Computed values

| Compound | Space group | Case | Method | Remark | Result | expt. |
|---|---|---|---|---|---|---|
| BaGa2Se2Te2 | Cccm | - | HISS+SOC | - | calculated largest E<sub>g</sub> near the Fermi energy 2.003 eV; calculated energy gap between occupied and unoccupied states 2.003 eV | - |
| Ni2AuIn | I-4m2 | (100) surface, 5.7 Å film | DFT (LDA) | doubtful | density of states within about 0.2 eV of the Fermi energy 1.088 states/eV per atom | - |
| Gd<sub>3</sub>S<sub>4</sub> | I-43d | Er at the Gd position (Er<sub>Gd</sub>), x_Er = 16.7% | DFT-PBEsol | - | density of states within about 0.4 eV of the Fermi energy 2.135 states/eV per atom; near-E<sub>F</sub> spin polarization -92.15 %; total spin magnetic moment of the cell 36.15 μ_B; maximum spin magnetic moment on a single atom 6.744 μ_B | - |
| ThCr2Si2-type SrRh<sub>2</sub>As<sub>2</sub>(101) slab | - | slab thickness = 19.1 Å | HISS | - | density of states within about 0.2 eV of the Fermi energy 0.284 states/eV per atom | - |
| Ta2W3C5 | P-6m2 | neutral C interstitial, 40-atom cell, from the pure elements | r2SCAN+D3(BJ)-ATM | - | E<sub>f</sub> 0.03 eV | - |
| HfTe(11-20) slab | P-6m2 | slab thickness = 7.4 Å | DFT-r2SCAN | - | E<sub>vac</sub> − E<sub>CBM</sub> 3.59 eV | - |
| Co<sub>3</sub>Ni<sub>3</sub>Si<sub>4</sub> | Pmm2 | - | r2SCAN+rVV10 | - | density of states within about 0.4 eV of the Fermi energy 0.543 states/eV per atom; near-E<sub>F</sub> spin polarization -22.27 %; maximum spin magnetic moment on a single atom 1.320 μ_B | - |
| Ni<sub>3</sub>Zn | Pm-3m | - | BEEF-vdW | - | calculated energy band gap 0.00 eV | - |
| Ca<sub>4</sub>SbTe<sub>2</sub>Br | Cccm | - | DFT-r2SCAN | - | crystallographic density D<sub>x</sub> 4.015 g cm⁻³; average nearest-neighbor distance 3.126 angstrom; cell parameter a 8.990 angstrom; b 12.62 angstrom; c 8.999 angstrom; mean nearest-neighbour (NN) distance of antimony for a coordination number of 6 3.105 angstrom | - |
| Ta<sub>5</sub>W<sub>4</sub>Pt | P4/mmm | - | MACE-MPA-0 (machine-learned potential) | - | formation enthalpy -0.19 eV per atom | - |
| rock-salt thulium arsenide(110) slab | - | slab thickness = 6.1 Å | DFT-PBEsol | - | electron work function 3.89 eV | - |
| Mg<sub>2</sub>CdY<sub>3</sub>PtCu<sub>2</sub> | Amm2 | - | rSCAN | - | density of states within about 0.4 eV of the Fermi energy 0.806 states/eV per atom | - |
| Zr<sub>5</sub>NbB<sub>4</sub>C | C2/m | - | DFT-HSE06 | - | average volume per atom 14.8 Å³/atom | - |
| tetragonal Al₂Cu₂Co₂TiHf | P4̄m2, #115 | neutral titanium-on-copper antisite defect (TiCu), 32-atom cell | DFT-PBEsol | - | density of states within about 0.4 eV of the Fermi energy 0.710 states/eV per atom | - |
| HfTi<sub>4</sub>S<sub>10</sub> | P-3m1 | neutral Ti vacancy (V<sub>Ti</sub>) (site 1 of 2), 45-atom simulation cell, with respect to the elemental phases | HSE06+D3(BJ) | doubtful: it includes the strain energy of another functional's geometry | E<sub>f</sub> 6.33 eV | - |
| Ca3PbH2 | Cmcm | (110) surface, 6.9 Å film | DFT-HSE06 | doubtful: it includes the strain energy of another functional's geometry | γ<sub>surf</sub> 0.84 J m-2 | - |
| Hf2RuAu6 | C2/m | - | r2SCAN+SOC | doubtful: it includes the strain energy of another functional's geometry | formation enthalpy -0.43 eV per atom | - |
| Ba<sub>4</sub>ZrTaRu<sub>2</sub>O<sub>12</sub> | R-3m | - | DFT-PBEsol | - | magnetic moment per atom 0.15 μ_B/atom | - |
| L12 VPd<sub>3</sub> | - | Be at the Pd position (Be<sub>Pd</sub>), site fraction 1/24 | DFT-HSE06 | doubtful | total spin magnetic moment of the cell 15.38 μ_B | - |
| CaBe2Ge2-type ThCo<sub>2</sub>P<sub>2</sub> | - | Bi at the P position (Bi<sub>P</sub>) (4-fold site), site fraction 1/12 | SevenNet-0 (machine-learned potential) | - | substitution energy 3.24 eV | - |
| Ag4Cu | Cmcm | (001) surface, 6.0 Å film | DFT-HSE06 | doubtful: it includes the strain energy of another functional's geometry | γ<sub>surf</sub> 0.90 J m-2 | - |
| copper zinc silicon sulfide (Cu<sub>2</sub>ZnSiS<sub>4</sub>) | Pmn2<sub>1</sub> | Sn at the Cu position (Sn<sub>Cu</sub>), site fraction 1/8 | DFT-HSE06 | - | calculated largest E<sub>g</sub> near the Fermi energy 1.497 eV; calculated energy gap between occupied and unoccupied states 0.000 eV | undoped Cu2ZnSiS4 (orthorhombic, wurtzite-derived, Pmn21): band gap 3.04 eV |
| ZrTiPd | P4/mmm | - | PET-OMat-S (machine-learned potential) | - | average volume per atom 18.2 Å³/atom | - |
| InBi<sub>4</sub>Se<sub>7</sub> | P-3m1 | neutral Se vacancy (V<sub>Se</sub>) (site 2 of 4), 36-atom simulation cell, with respect to the elemental phases | vdW-DF | doubtful: it includes the strain energy of another functional's geometry | E<sub>f</sub> 0.81 eV | - |
| CoNi2Te2 | Ibam | - | DFT-r2SCAN | - | average volume per atom 16.2 Å³/atom | - |
| Pt5S8Se2 | P-3m1 | Br substituting for Se, 1 in 6 | DFT-r2SCAN | doubtful: it includes the strain energy of another functional's geometry | substitution energy 0.57 eV | - |
| Rh<sub>2</sub>CoSb(100) slab | I4/mmm | slab thickness = 5.9 Å | PET-OMat-S (machine-learned potential) | - | γ<sub>surf</sub> 1.56 J m-2 | - |
| rhombohedral AlCl₃ | R-3, #148 | neutral missing Cl atom (v_Cl), 32-atom cell | r2SCAN+rVV10 | - | total spin magnetic moment of the cell 1 μ_B; maximum spin magnetic moment on a single atom 0.115 μ_B | - |
| Zn₂Au₄LaMg | R3̄m, #166 | - | DFT-PBEsol | - | incompressibility 95 GPa | - |
| Y<sub>3</sub>Pd<sub>2</sub>Al(110) slab | P4/mmm | slab thickness = 4.9 Å | AM05 | - | electron work function 2.46 eV | - |
| CaPd<sub>2</sub>Zn<sub>2</sub>(100) slab | I4/mmm | slab thickness = 6.1 Å | DFT-HSE06 | doubtful | density of states within about 0.2 eV of the Fermi energy 0.285 states/eV per atom | - |
| FePd<sub>2</sub>S<sub>2</sub> | Ibam | - | DFT-HSE06 | - | calculated energy band gap 0.00 eV | - |